CuAu-ordered In0.5Ga0.5P (space group #115); WC (remark: doubtful: it includes the strain energy of another functional's geometry); alloy formation enthalpy from the F-43m parent compounds InP and GaP: 24.33 meV per atom